Crystal	Symmetry	Theory	a [Å]	Cell length c [Å]	experimental value
hexagonal FeGe	P6/mmm, hexagonal	RPBE	4.996	4.111	a = 4.997 Å (hexagonal)